vdW-DF3-opt2 gives Ti2PS2 (R-3m) a density of states within about 0.2 eV of the Fermi level of 0.473 states/eV per atom.
DFT-PBEsol gives Ti2VSi3(010) (Amm2, no. 38) (3.7 Å film) a density of states within about 0.2 eV of the Fermi level of 1.132 states/eV per atom.
DFT-PBEsol predicts that Fe5C2(001) (C2/c, no. 15) (4.9 Å film) has a density of states within about 0.2 eV of the Fermi level of 0.856 states/eV per atom, a spin polarisation near the Fermi level of -26.58 % and a largest spin moment on one atom of 2.523 μB.
DFT-PBEsol predicts that ZrTaC2 (P4/nmm) has a density of states within about 0.2 eV of the Fermi level of 0.245 states/eV per atom.
DFT-HSE06 predicts that BaLaNi2As2(11-20) (P-3m1, no. 164) (6.2 Å film) has a density of states within about 0.2 eV of the Fermi level of 0.653 states/eV per atom.
DFT (LDA) gives Sc6Ir5Pt(010) (Cmmm, no. 65) (6.6 Å film) a density of states within about 0.2 eV of the Fermi level of 0.561 states/eV per atom.
DFT-PBEsol gives CaBSi(11-20) (P-6m2, no. 187) (8.8 Å film) (remark: doubtful) a density of states within about 0.2 eV of the Fermi level of 0.387 states/eV per atom.
rMS-RPBEl predicts that the (100) surface of PdNi4 (C2/m) (10.8 Å film) has a density of states within about 0.2 eV of the Fermi level of 0.939 states/eV per atom, a spin polarisation near the Fermi level of -68.79 % and a largest spin moment on one atom of 0.872 μB.
vdW-DF-cx gives a (001) film of NiSi (about 8 Å thick, with Co for the outermost Ni) a density of states within about 0.2 eV of the Fermi level of 0.424 states/eV per atom.
DFT-r2SCAN predicts that TiTaNb (I4mm, no. 107) has a density of states within about 0.2 eV of the Fermi level of 1.768 states/eV per atom and a mean Fermi velocity of 3.243 10⁵ m/s.
r2SCAN+rVV10 predicts that Zr3Co2PdAl3(10-10) (P-62m, no. 189) (12.0 Å film) has a density of states within about 0.2 eV of the Fermi level of 0.749 states/eV per atom.
HISS predicts that a sheet of HfVS2Se2 (C2/m) (1 layer) has a density of states within about 0.2 eV of the Fermi level of 0.214 states/eV per atom, a spin polarisation near the Fermi level of 59.29 % and a largest spin moment on one atom of 1.781 μB.